Computed values

Sn3CGe2 [P-4m2, tetragonal], uniaxial strain ∥ [001]: +1.5% by hybrid DFT (HSE06) -> calculated bandgap 0.00 eV
Sn2InCuO6 [R3, rhombohedral], uniaxial strain ∥ [0001]: -3% by DFT-PBEsol -> calculated bandgap 0.00 eV
Ag4Au2Pt [Cmmm, orthorhombic] by DFT-PBEsol -> calculated bandgap 0.00 eV
Zn2Hg3SeTe4 [Immm] by vdW-DF2 -> calculated bandgap 0.00 eV
GeSnSSe3 [Cm, monoclinic] by hybrid DFT (HSE06) -> calculated bandgap 0.87 eV
Ge3SnSe2Te2 [P4mm], -0.8% uniaxial strain along [110] by hybrid DFT (HSE06) -> calculated min. direct gap 0.594 eV, energy difference ΔE with respect to the unstrained lattice 0.839 meV atom⁻¹, axial stress under uniaxial loading (tensile positive) -1.210 GPa
Lu2SbBi [R-3m, rhombohedral] by DFT-PBEsol -> DOS near EF (about ±0.2 eV) 0.158 states/eV per atom, ⟨vF⟩ 7.611 10⁵ m/s, G_VRH 37.27 GPa, aggregate Young's modulus Y (VRH) 93.74 GPa, C11 111.6 GPa, C12 32.80 GPa
AlCd2AgTe4 [I-42m, tetragonal] by DFT (LDA) -> C33 62.19 GPa, C44 21.79 GPa, ν_VRH 0.361, longitudinal acoustic velocity (polycrystalline average) 3.529 km/s, vt (polycrystal) 1.646 km/s, Debye temperature (elastic) 175.1 K
cesium manganese bromide [P6_3/mmc, hexagonal], (0001) plane strained biaxially by -2% by PBEsol+DMFT (remark: not the ground state) -> calculated bandgap 4.42 eV
RuTiO4 [C2/m, monoclinic] by hybrid DFT (HSE06) -> maximum atom-resolved spin moment 1.488 μB
lithium thioantimonite [R-3, rhombohedral], (0001) plane strained biaxially by -2% by DFT (r2SCAN) -> reciprocal of the direction-averaged inverse hole effective mass 0.764 m0, energy difference ΔE with respect to the unstrained lattice 3.783 meV atom⁻¹, mean in-plane normal stress in the tension-positive convention -1.378 GPa
C8H7BrO2Ru [P-1, triclinic], at 2 GPa by HSEsol -> calculated min. direct gap 3.704 eV
Al4AgPt2Ru [Pmmm, orthorhombic] by mBEEF -> DOS near EF (about ±0.2 eV) 0.280 states/eV per atom
ZnPt2Ge2 [P-3m1, trigonal] by mTASK -> DOS near EF (about ±0.2 eV) 0.363 states/eV per atom
IrMoO5 [Pmma] by PBEsol+DMFT -> max. long-lived d moment (PM state) 0.090 μB, largest instantaneous d-shell moment m_inst 1.566 μB, m*/m_band 1.053
Ti5C3P2 [R-3m, rhombohedral] by DFT (r2SCAN) -> DOS near EF (about ±0.2 eV) 0.453 states/eV per atom